{"formula": "C18H14Cl2N2O2", "sg": "P-1, No. 2", "xc": "r2SCAN+rVV10", "DOS effective mass md* of the conduction band [mₑ]": 5.3, "300 K effective density of conduction-band states NC [cm^-3]": 3.1e+20, "energy distance from the lowest conduction band to the next [eV]": 0.06, "effective mass of a hole (m*h) [mₑ]": 12, "effective hole mass for density of states calculations [mₑ]": 8.2, "effective valence band density of states (300 K) [cm^-3]": 5.9e+20}
{"formula": "CsRbTlF3", "sg": "P21/m", "xc": "r2SCAN", "DOS effective mass md* of the conduction band [mₑ]": 0.81, "300 K effective density of conduction-band states NC [cm^-3]": 1.8e+19, "energy distance from the lowest conduction band to the next [eV]": 0.18, "effective mass of a hole (m*h) [mₑ]": 2.4, "effective hole mass for density of states calculations [mₑ]": 5.1, "effective valence band density of states (300 K) [cm^-3]": 2.9e+20}
{"formula": "C14H14N4O2", "sg": "P-1, No. 2", "xc": "r2SCAN+rVV10", "DOS effective mass md* of the conduction band [mₑ]": 5.8, "300 K effective density of conduction-band states NC [cm^-3]": 3.5e+20, "energy distance from the lowest conduction band to the next [eV]": 0.06, "effective hole mass for density of states calculations [mₑ]": 16, "effective valence band density of states (300 K) [cm^-3]": 1.6e+21, "energy separation between the two highest valence bands [eV]": 0.02}
{"formula": "LiCrP2S7", "sg": "C2, No. 5", "xc": "r2SCAN+rVV10", "DOS effective mass md* of the conduction band [mₑ]": 9.5, "300 K effective density of conduction-band states NC [cm^-3]": 7.3e+20, "separation between the lowest conduction band and the next one of the same spin [eV]": 0.07, "effective mass of a hole (m*h) [mₑ]": 4.1, "effective hole mass for density of states calculations [mₑ]": 6.1, "effective valence band density of states (300 K) [cm^-3]": 3.8e+20}
{"formula": "Na2CaMnF6", "sg": "R3, No. 146", "xc": "r2SCAN+U", "DOS effective mass md* of the conduction band [mₑ]": 0.36, "300 K effective density of conduction-band states NC [cm^-3]": 5.5e+18, "separation between the lowest conduction band and the next one of the same spin [eV]": 3.20, "absolute energy difference between the majority- and minority-spin conduction band edges [eV]": 0.38, "effective mass of a hole (m*h) [mₑ]": 27, "effective hole mass for density of states calculations [mₑ]": 23}
{"formula": "C2H6Cl4STe", "sg": "P21/c, No. 14", "xc": "r2SCAN+rVV10", "DOS effective mass md* of the conduction band [mₑ]": 1.5, "300 K effective density of conduction-band states NC [cm^-3]": 4.7e+19, "energy distance from the lowest conduction band to the next [eV]": 0.06, "effective mass of a hole (m*h) [mₑ]": 5.7, "effective hole mass for density of states calculations [mₑ]": 7.0, "effective valence band density of states (300 K) [cm^-3]": 4.7e+20}
{"formula": "KNaEuTaO5", "sg": "P4/nmm, No. 129", "xc": "r2SCAN", "DOS effective mass md* of the conduction band [mₑ]": 11, "300 K effective density of conduction-band states NC [cm^-3]": 8.8e+20, "separation between the lowest conduction band and the next one of the same spin [eV]": 3.67, "effective mass of a hole (m*h) [mₑ]": 5.8, "effective hole mass for density of states calculations [mₑ]": 10, "effective valence band density of states (300 K) [cm^-3]": 8.3e+20}
{"formula": "anti-K2NiF4-type Sr4P2O", "xc": "r2SCAN+rVV10", "DOS effective mass md* of the conduction band [mₑ]": 0.36, "300 K effective density of conduction-band states NC [cm^-3]": 5.5e+18, "energy distance from the lowest conduction band to the next [eV]": 0.76, "effective mass of a hole (m*h) [mₑ]": 1.2, "effective hole mass for density of states calculations [mₑ]": 2.2, "effective valence band density of states (300 K) [cm^-3]": 8.2e+19}
{"formula": "RbCdRuBr6", "sg": "C2, No. 5", "xc": "r2SCAN+rVV10", "DOS effective mass md* of the conduction band [mₑ]": 9.0, "300 K effective density of conduction-band states NC [cm^-3]": 6.8e+20, "separation between the lowest conduction band and the next one of the same spin [eV]": 0.00, "absolute energy difference between the majority- and minority-spin conduction band edges [eV]": 1.03, "effective mass of a hole (m*h) [mₑ]": 7.6, "effective hole mass for density of states calculations [mₑ]": 5.9}
{"formula": "PbGdAgS3", "sg": "C2/m, No. 12", "xc": "r2SCAN", "DOS effective mass md* of the conduction band [mₑ]": 0.35, "300 K effective density of conduction-band states NC [cm^-3]": 5.3e+18, "separation between the lowest conduction band and the next one of the same spin [eV]": 0.51, "effective mass of a hole (m*h) [mₑ]": 0.78, "effective hole mass for density of states calculations [mₑ]": 1.7, "effective valence band density of states (300 K) [cm^-3]": 5.5e+19}
{"formula": "CrPS3", "sg": "Pnma, No. 62", "xc": "r2SCAN+rVV10", "DOS effective mass md* of the conduction band [mₑ]": 2.5, "300 K effective density of conduction-band states NC [cm^-3]": 1e+20, "separation between the lowest conduction band and the next one of the same spin [eV]": 0.00, "effective mass of a hole (m*h) [mₑ]": 1.7, "effective hole mass for density of states calculations [mₑ]": 2.4, "effective valence band density of states (300 K) [cm^-3]": 9.4e+19}
{"formula": "LuCrF6", "sg": "Fm-3m, No. 225", "xc": "r2SCAN+U", "DOS effective mass md* of the conduction band [mₑ]": 42, "300 K effective density of conduction-band states NC [cm^-3]": 6.9e+21, "separation between the lowest conduction band and the next one of the same spin [eV]": 0.00, "effective mass of a hole (m*h) [mₑ]": 14, "effective hole mass for density of states calculations [mₑ]": 32, "effective valence band density of states (300 K) [cm^-3]": 4.5e+21}
{"formula": "Na2CeMgS4", "sg": "P2/m", "xc": "r2SCAN", "DOS effective mass md* of the conduction band [mₑ]": 39, "300 K effective density of conduction-band states NC [cm^-3]": 6e+21, "energy distance from the lowest conduction band to the next [eV]": 0.00, "effective mass of a hole (m*h) [mₑ]": 2.4, "effective hole mass for density of states calculations [mₑ]": 7.3, "effective valence band density of states (300 K) [cm^-3]": 5e+20}
{"formula": "BaNiCo2Cl8", "sg": "P-3, No. 147", "xc": "r2SCAN+U", "DOS effective mass md* of the conduction band [mₑ]": 12, "300 K effective density of conduction-band states NC [cm^-3]": 1.1e+21, "separation between the lowest conduction band and the next one of the same spin [eV]": 0.00, "absolute energy difference between the majority- and minority-spin conduction band edges [eV]": 0.14, "effective mass of a hole (m*h) [mₑ]": 6.0, "effective hole mass for density of states calculations [mₑ]": 8.9}
{"formula": "C22H38F6MnN8O4P", "sg": "P-1, No. 2", "xc": "r2SCAN+rVV10", "DOS effective mass md* of the conduction band [mₑ]": 7.0, "300 K effective density of conduction-band states NC [cm^-3]": 4.6e+20, "separation between the lowest conduction band and the next one of the same spin [eV]": 0.83, "absolute energy difference between the majority- and minority-spin conduction band edges [eV]": 0.31, "effective mass of a hole (m*h) [mₑ]": 46, "effective hole mass for density of states calculations [mₑ]": 9.1}
{"formula": "Cs2CrF6", "sg": "Fm-3m", "xc": "r2SCAN+U", "DOS effective mass md* of the conduction band [mₑ]": 19, "300 K effective density of conduction-band states NC [cm^-3]": 2.1e+21, "separation between the lowest conduction band and the next one of the same spin [eV]": 2.83, "absolute energy difference between the majority- and minority-spin conduction band edges [eV]": 1.49, "effective mass of a hole (m*h) [mₑ]": 26, "effective hole mass for density of states calculations [mₑ]": 15}
{"formula": "Cs2Li2P2Se6", "sg": "C2/m, No. 12", "xc": "r2SCAN+rVV10", "DOS effective mass md* of the conduction band [mₑ]": 1.2, "300 K effective density of conduction-band states NC [cm^-3]": 3.2e+19, "energy distance from the lowest conduction band to the next [eV]": 0.36, "effective mass of a hole (m*h) [mₑ]": 1.2, "effective hole mass for density of states calculations [mₑ]": 1.6, "effective valence band density of states (300 K) [cm^-3]": 5.1e+19}
{"formula": "C7H6ClNS", "sg": "P-1, No. 2", "xc": "r2SCAN+rVV10", "DOS effective mass md* of the conduction band [mₑ]": 8.0, "300 K effective density of conduction-band states NC [cm^-3]": 5.6e+20, "energy distance from the lowest conduction band to the next [eV]": 0.07, "effective mass of a hole (m*h) [mₑ]": 12, "effective hole mass for density of states calculations [mₑ]": 11, "effective valence band density of states (300 K) [cm^-3]": 9.4e+20}
{"formula": "Li2Ti2CoRhSi2", "sg": "P-4m2, No. 115", "xc": "r2SCAN", "DOS effective mass md* of the conduction band [mₑ]": 5.6, "300 K effective density of conduction-band states NC [cm^-3]": 3.3e+20, "energy distance from the lowest conduction band to the next [eV]": 0.00, "effective mass of a hole (m*h) [mₑ]": 1.8, "effective hole mass for density of states calculations [mₑ]": 3.3, "effective valence band density of states (300 K) [cm^-3]": 1.5e+20}
{"formula": "barium digermanide", "sg": "P4332, No. 212", "xc": "r2SCAN", "DOS effective mass md* of the conduction band [mₑ]": 2.6, "300 K effective density of conduction-band states NC [cm^-3]": 1.1e+20, "energy distance from the lowest conduction band to the next [eV]": 0.00, "effective mass of a hole (m*h) [mₑ]": 0.26, "effective hole mass for density of states calculations [mₑ]": 0.84, "effective valence band density of states (300 K) [cm^-3]": 1.9e+19}
{"formula": "SrYCuSe3", "sg": "Cmcm", "xc": "r2SCAN", "DOS effective mass md* of the conduction band [mₑ]": 0.72, "300 K effective density of conduction-band states NC [cm^-3]": 1.5e+19, "energy distance from the lowest conduction band to the next [eV]": 0.37, "effective mass of a hole (m*h) [mₑ]": 0.91, "effective hole mass for density of states calculations [mₑ]": 1.2, "effective valence band density of states (300 K) [cm^-3]": 3.1e+19}
{"formula": "CsCu3TiS4", "sg": "P21/m, No. 11", "xc": "r2SCAN", "DOS effective mass md* of the conduction band [mₑ]": 5.9, "300 K effective density of conduction-band states NC [cm^-3]": 3.6e+20, "energy distance from the lowest conduction band to the next [eV]": 0.00, "effective mass of a hole (m*h) [mₑ]": 1.3, "effective hole mass for density of states calculations [mₑ]": 2.8, "effective valence band density of states (300 K) [cm^-3]": 1.2e+20}
{"formula": "HgCdTe2", "sg": "R3m, No. 160", "xc": "r2SCAN+rVV10", "DOS effective mass md* of the conduction band [mₑ]": 0.023, "300 K effective density of conduction-band states NC [cm^-3]": 8.8e+16, "energy distance from the lowest conduction band to the next [eV]": 1.42, "effective mass of a hole (m*h) [mₑ]": 0.53, "effective hole mass for density of states calculations [mₑ]": 1.3, "effective valence band density of states (300 K) [cm^-3]": 3.5e+19}
{"formula": "molybdenum tribromide", "sg": "P63/mcm, No. 193", "xc": "r2SCAN+U+rVV10", "DOS effective mass md* of the conduction band [mₑ]": 6.2, "300 K effective density of conduction-band states NC [cm^-3]": 3.9e+20, "separation between the lowest conduction band and the next one of the same spin [eV]": 0.00, "effective mass of a hole (m*h) [mₑ]": 3.6, "effective hole mass for density of states calculations [mₑ]": 5.0, "effective valence band density of states (300 K) [cm^-3]": 2.8e+20}
{"formula": "Cu2AmO2(PO4)2", "sg": "C2/m", "xc": "r2SCAN", "DOS effective mass md* of the conduction band [mₑ]": 10, "300 K effective density of conduction-band states NC [cm^-3]": 8.3e+20, "separation between the lowest conduction band and the next one of the same spin [eV]": 0.35, "effective mass of a hole (m*h) [mₑ]": 2.6, "effective hole mass for density of states calculations [mₑ]": 4.0, "effective valence band density of states (300 K) [cm^-3]": 2e+20}
{"formula": "CuHgH2F6", "sg": "P21/c, No. 14", "xc": "r2SCAN", "DOS effective mass md* of the conduction band [mₑ]": 13, "300 K effective density of conduction-band states NC [cm^-3]": 1.2e+21, "separation between the lowest conduction band and the next one of the same spin [eV]": 0.48, "effective hole mass for density of states calculations [mₑ]": 21, "effective valence band density of states (300 K) [cm^-3]": 2.4e+21, "ΔE to next VB (same spin) [eV]": 0.65}
{"formula": "RbTlI2", "sg": "R-3m, No. 166", "xc": "r2SCAN+rVV10", "DOS effective mass md* of the conduction band [mₑ]": 0.49, "300 K effective density of conduction-band states NC [cm^-3]": 8.7e+18, "energy distance from the lowest conduction band to the next [eV]": 1.30, "effective mass of a hole (m*h) [mₑ]": 2.9, "effective hole mass for density of states calculations [mₑ]": 4.8, "effective valence band density of states (300 K) [cm^-3]": 2.6e+20}
{"formula": "NiCoCrO4", "sg": "P41, No. 76", "xc": "r2SCAN+U", "DOS effective mass md* of the conduction band [mₑ]": 1.9, "300 K effective density of conduction-band states NC [cm^-3]": 6.5e+19, "separation between the lowest conduction band and the next one of the same spin [eV]": 0.00, "absolute energy difference between the majority- and minority-spin conduction band edges [eV]": 0.38, "effective mass of a hole (m*h) [mₑ]": 6.2, "effective hole mass for density of states calculations [mₑ]": 6.9}
{"formula": "AcPdIrO6", "sg": "P-31c, No. 163", "xc": "r2SCAN", "DOS effective mass md* of the conduction band [mₑ]": 11, "300 K effective density of conduction-band states NC [cm^-3]": 9.3e+20, "separation between the lowest conduction band and the next one of the same spin [eV]": 0.00, "effective mass of a hole (m*h) [mₑ]": 14, "effective hole mass for density of states calculations [mₑ]": 15, "effective valence band density of states (300 K) [cm^-3]": 1.4e+21}
{"formula": "C16H12ClN3S", "sg": "P-1, No. 2", "xc": "r2SCAN+rVV10", "DOS effective mass md* of the conduction band [mₑ]": 9.7, "300 K effective density of conduction-band states NC [cm^-3]": 7.5e+20, "energy distance from the lowest conduction band to the next [eV]": 0.02, "effective mass of a hole (m*h) [mₑ]": 3.1, "effective hole mass for density of states calculations [mₑ]": 4.0, "effective valence band density of states (300 K) [cm^-3]": 2e+20}
{"formula": "C7H4OBr2", "sg": "P21/m", "xc": "r2SCAN+rVV10", "DOS effective mass md* of the conduction band [mₑ]": 4.8, "300 K effective density of conduction-band states NC [cm^-3]": 2.6e+20, "energy distance from the lowest conduction band to the next [eV]": 0.00, "effective mass of a hole (m*h) [mₑ]": 1.3, "effective hole mass for density of states calculations [mₑ]": 1.3, "effective valence band density of states (300 K) [cm^-3]": 3.8e+19}
{"formula": "Li2CoGeS4", "sg": "Pc, No. 7", "xc": "r2SCAN", "DOS effective mass md* of the conduction band [mₑ]": 4.4, "300 K effective density of conduction-band states NC [cm^-3]": 2.3e+20, "separation between the lowest conduction band and the next one of the same spin [eV]": 0.00, "effective mass of a hole (m*h) [mₑ]": 7.2, "effective hole mass for density of states calculations [mₑ]": 4.6, "effective valence band density of states (300 K) [cm^-3]": 2.5e+20}